DFT results

With B3LYP-D4/C-PCM with 12 explicit outer waters, we obtain for the [Ru(C2H7NO)2(H2O)2]²⁺ complex in water (octahedral, singlet, ligand bound by 2 alcohol OH and 2 amine N, protonated at coordinated alcohol O ×2; ligand, in any protonation state: ethanolamine) a mean length of the Ru–N bonds to the ligand's amine donors of 2.097 Å, an average ruthenium–alcohol OH bond length of 2.167 Å, a mean Ru–O(H2O) bond length of 2.180 Å, a number of H-bonds donated to outer-shell waters of 9 and a number of H-bonds accepted from outer-shell waters of 3.